DFT results

DFT-PBEsol gives AlBAsSb [R3m] (under an applied pressure of 2 GPa) a density of states within about 0.2 eV of the Fermi level of 0.318 states/eV per atom and a mean Fermi velocity of 9.502 10⁵ m/s.